Computed values

According to DD-PBE0 on HSE06 geometries, a Ga dopant on an Al site complexed with an Al vacancy in α-aluminum oxide (R3̄c) (Q = -1, S = 1, ~C1) has a total spin population on the Al atoms of -0.04 electrons, a total spin population on the Ga atoms of 0.00 electrons and a total spin population on the O atoms of 2.04 electrons. According to r2SCAN on HSE06 geometries, a Ga dopant on an Al site complexed with the H interstitial in wurtzite aluminum nitride (P6₃mc) (0 charge state, S = 1/2, symmetry close to Cs) (remark: this charge is never the stable one) has a total spin population on the Al atoms of 0.07 electrons, a total spin population on the Ga atoms of 0.00 electrons, a total spin population on the H atoms of 0.53 electrons and a total spin population on the N atoms of 0.40 electrons.